{"compound": "Sc5SeS4", "space_group": "Immm", "method": "r²SCAN", "lattice constant a [Å]": 3.719, "lattice constant b [Å]": 5.266, "lattice constant c [Å]": 18.59, "density [g/cm³]": 3.940, "mean distance to the nearest neighbour [Å]": 2.598}
{"compound": "Ca5Cd2", "space_group": "C2/c", "method": "PBEsol", "mean distance from the Cd site to its 8 nearest neighbours [Å]": 3.285}